- ZnO, S_O–Na_Zn center, charge +3, atom: Na with 6 O at 2.17 to 2.51 Å, 4 Zn at 2.64 to 2.77 Å and 1 S at 2.65 Å, part of the defect: PBEsol ΔSCF on r2SCAN geometries (remark: such values missed their lab check, which had only other elements) Na 1s core-level binding energy shift relative to substitutional Na on the Zn site in charge state -1 2.72 eV